## Pb3SnHgSe5 (R3m)
DFT (r2SCAN) results
atomic volume: 27.8 Å^3/atom

## Co2NiSn (P4/mmm, no. 123), lattice parameters set to Co2NiGa values
DFT (r2SCAN) results
magnetic moment per atom: 0.70 Bohr magnetons per atom

## V2RuNi3 (P4/mmm, no. 123)
hybrid DFT (HSE06) results
min. optical phonon freq. at Γ (imag. as negative): 97.04 cm^-1

## Pt2Pd3Cu (P4/mmm, no. 123), +1.6% [100] uniaxial strain
PET-OMat-S (machine-learned potential) results
strain-induced change in total energy: 1.650 meV/atom
σ (uniaxial, tension positive): 2.135 GPa

## hexagonal WC (P-6m2, no. 187), -2.4% [1-100] uniaxial strain
hybrid DFT (HSE06) results
computed energy gap: 0.00 eV
measured: unstrained WC (P-6m2): band gap = 0 eV (a metal, no gap)

## RhSi2 (Fm-3m, no. 225)
HSEsol results
computed energy gap: 0.00 eV

## SrMnIn3 (Pm-3m)
DFT (LDA) results
maximum local spin moment: 2.229 μ_B

## C31H19N3 (Cc), at 1.5 GPa
r2SCAN+D3(BJ) results
effective mass of electrons: 4.88 m0

## K2H4CoTe2O10 (P-1, no. 2)
N12 results
magnetic moment per atom: 0.05 Bohr magnetons per atom

## ZnAl4As4S (R3m)
PET-OMAD-S (machine-learned potential) results
G_Hill: 35.28 GPa
Young's modulus (Voigt–Reuss–Hill average): 90.15 GPa
elastic stiffness coefficient c11: 122.0 GPa
elastic stiffness coefficient c12: 44.19 GPa
elastic stiffness coefficient c13: 36.42 GPa
elastic stiffness coefficient c33: 130.8 GPa

## HfMnGa (I4mm, no. 107)
DFT (r2SCAN) results
formation enthalpy: -0.11 eV per atom

## FeAg8 (I4/mmm)
SevenNet-0 (machine-learned potential) results
formation enthalpy: 0.15 eV per atom

## double perovskite La2FeCoO6 (R-3, no. 148), -0.75% [0001] uniaxial strain
SCAN results
maximum local spin moment: 3.967 μ_B

## FeNi7B4 (Cmm2, no. 35)
hybrid DFT (HSE06) results
magnetic moment per atom: 0.39 Bohr magnetons per atom

## Cs2NaScCl6 (P4/mmm, no. 123), P4/mmm atomic arrangement with 67% mixed pairs
hybrid DFT (HSE06) results
computed energy gap: 4.75 eV

## MgSn5O6 (P4mm, no. 99), biaxially strained by -1% in the (001) plane
MACE-MPA-0+D3(BJ) (machine-learned potential) results
atomic volume: 17.7 Å^3/atom